Bi4PoTe4Se (space group R3m) | rev-vdW-DF2 | density ρ: 7.94 g cm⁻³ | decomposition energy (negative if stable): -1 meV per atom
Ti2GaSi (space group P2_1, No. 4) | r2SCAN meta-GGA | volume: 15 Å³/atom
Ca2Fe6O11 (space group R-3m, No. 166) | r2SCAN meta-GGA | net spin moment: 0.0 μB per atom
TiMnH (space group P4/nmm) | r2SCAN meta-GGA | K0: 100 GPa
Sr2HgTl (space group Fm-3m) | r2SCAN+rVV10 | ΔEf: -0.6 eV/atom
FePtGe2 (space group Pmc21), double counting: fixed, bands: pbesol, kelvin: 600 | PBEsol+DMFT at 600 K with a fixed double counting, paramagnetic | band gap of the paramagnetic state from DMFT: 0.0 eV | DMFT quasiparticle mass enhancement m*/mb: 2.30 | DMFT Sommerfeld coefficient Cel/T per formula unit: 22.2 mJ/(mol K²) | maximum persistent local moment μ_loc (one Cartesian component, paramagnetic DMFT): 1.00 μB | largest instantaneous local magnetic moment along one axis from DMFT: 1.93 μB
Nb3V2Ge (space group P42/mmc) | r2SCAN meta-GGA | density ρ: 7.81 g cm⁻³ | decomposition energy (negative if stable): 98 meV per atom | E_coh per atom: 5.61 eV/atom | N(EF): 1.07 per eV per atom
TiTa7Fe4Ir6Sn8 (space group R3m, No. 160) | r2SCAN meta-GGA | K0: 179 GPa